DFT results

* L12 PtFe3: LDA density of states within about 0.2 eV of the Fermi level 1.492 states/eV per atom, mean Fermi velocity 3.689 10⁵ m/s, largest spin moment on one atom 0.000 μB, spin polarisation near the Fermi level -34.45 %; vs experiment: ordered moment = 2.7 μB (ordered fcc, for Fe)
* Sn4CGe3 (space group P-4m2): GFN1-xTB (tight binding) (remark: without LO-TO splitting) top optical phonon 484 cm-1
* Sn4PbTe5 (space group C2/m, monoclinic): r²SCAN lowest optical phonon at the zone centre (negative if imaginary) -40.08 cm⁻¹
* AlAg2Y (space group P6_3/mmc, hexagonal), lattice fixed to that of YPd2Al: rMS-RPBEl density of states within about 0.2 eV of the Fermi level 0.547 states/eV per atom
* ZrCoAs (space group F-43m): r²SCAN lattice constant a 5.803 Å, density 7.649 g/cm³, mean distance to the nearest neighbour 2.513 Å, shortest distance from Zr to its first shell of neighbours 2.513 Å, longest distance from Zr to its first shell of neighbours 2.513 Å
* ZnPtHfMg (space group F-43m, cubic), -1.5% isotropic strain within the (001) plane: rSCAN density of states within about 0.2 eV of the Fermi level 0.420 states/eV per atom, mean Fermi velocity 4.500 10⁵ m/s
* CdPbAgNaCl6 (space group R3, rhombohedral): HSE06+BSE binding energy of the lowest direct exciton 0.946 eV, energy of the lowest bright exciton 3.507 eV, refractive index at 589 nm with excitons 2.066
* Ge3Sb2S6 (space group R3m): rVV10 lowest optical phonon at the zone centre (negative if imaginary) 30.15 cm⁻¹
* Al2Ga2AsSb3 (space group Pmm2): LDA (remark: doubtful: the gap is so narrow that the bands may be inverted) mean electron mass 0.11 m_e
* NiBa (space group P6_3/mmc, hexagonal), lattice fixed to that of BaPt: r²SCAN largest spin moment on one atom 0.000 μB
* Ga2InN3 (space group P3m1, trigonal): GGA-PBEsol volume 12.7 Å³/atom
* Al2ZnW (space group I-4m2, tetragonal): LDA+SOC computed band gap 0.00 eV
* HfTiN2O (space group I4mm): MS0 (remark: doubtful) mean electron mass 0.36 m_e
* OsCsF6 (space group R-3m, rhombohedral): r²SCAN lowest optical phonon at the zone centre (negative if imaginary) -40.11 cm⁻¹
* SnAg2MnTe4 (space group I-42m, tetragonal): r2SCAN+rVV10 density of states within about 0.2 eV of the Fermi level 0.051 states/eV per atom, spin polarisation near the Fermi level 14.22 %, largest spin moment on one atom 4.477 μB
* Ti2NiPtGe2 (space group P-4m2): GGA-PBEsol density 8.580 g/cm³, mean distance to the nearest neighbour 2.463 Å, mean distance from Pt to its 8 nearest neighbours 2.547 Å, mean distance from Ni to its 8 nearest neighbours 2.447 Å
* Mn2V (space group C2/m, monoclinic), lattice fixed to that of VMo2: GGA-PBEsol (remark: doubtful) density of states within about 0.2 eV of the Fermi level 1.050 states/eV per atom, spin polarisation near the Fermi level -25.80 %, largest spin moment on one atom 2.781 μB
* Zn4Ag2Rh (space group I4/mmm, tetragonal): GGA-PBEsol lowest optical phonon at the zone centre (negative if imaginary) 39.67 cm⁻¹, resistivity from phonons at 300 K (in the basal plane) 26.88 μΩ cm, resistivity from phonons at 300 K (along c) 10.51 μΩ cm, electron-phonon coupling constant λ 0.304, electrons' mean free path at 300 K 11.41 nm
* GaAlPdRu (space group Pmmm, orthorhombic): TPSS density of states within about 0.2 eV of the Fermi level 0.295 states/eV per atom, mean Fermi velocity 5.588 10⁵ m/s
* Tl2PdHgCl6 (space group C2/m): GGA-PBEsol (remark: without LO-TO splitting) top optical phonon 352 cm-1
* PtAu5 (space group P4/mmm, tetragonal): TPSS computed band gap 0.00 eV
* L12 Ni3Ti (space group Pm-3m, cubic): r²SCAN energy of formation -0.45 eV/atom; vs experiment: Ni3Ti (D024, P63/mmc): formation enthalpy = -140 kJ/mol, or -0.363 eV/atom
* AlCuBaSi2 (space group I-4m2, tetragonal), uniaxial [001] strain of +1.6%, laterally clamped: GGA-PBEsol density of states within about 0.2 eV of the Fermi level 0.258 states/eV per atom, energy relative to the unstrained cell 2.095 meV/atom, uniaxial stress, positive in tension 2.023 GPa
* Co2LuGdSi2 (space group Imma, orthorhombic): HSE computed band gap 0.00 eV